Calculated properties

We ran PBE on MnPbSTe [R3m] (remark: not the ground state) and found that its highest spin moment of any atom is 4.582 μ_B.

We ran PBEsol on erbium metal [Fm-3m] (remark: not the ground state) and found that its crystallographic density D_x is 9.142 g/cm³, its mean nearest-neighbour distance is 3.502 Å, its unit-cell parameter a is 4.953 Å and its mean Er-site bond distance (CN = 12) is 3.502 Å. In the lab, Er (hexagonal, P63/mmc) shows a density of 9.07 g/cm³ (single crystal, 298 K).

We ran LDA on Hf2Ti3CN4 [C2/m] (+2% (100) biaxial strain) and found that its unit-cell parameter a is 9.696 Å, its b-axis length is 4.408 Å, its lattice parameter c is 6.969 Å, its crystallographic density D_x is 9.027 g/cm³, its mean nearest-neighbour distance is 2.134 Å and its d_min(N–first shell) is 2.089 Å.

When LiAg2Cd [Fm-3m] is calculated with RPBE, the N(E) within ~0.2 eV of E_F is 0.332 states/eV per atom and the mean Fermi speed is 11.06 10⁵ m/s.